Calculated properties

TaNb3C3 (space group R3m), neutral C-site vacancy (V_{C}) (site 1 of 3), under +1.5% of biaxial strain in the (0001) plane (on the ordered crystal's own axes), 28-atom cell
functional: GGA-PBE
density of states within about 0.4 eV of the Fermi level: 0.483 states/eV per atom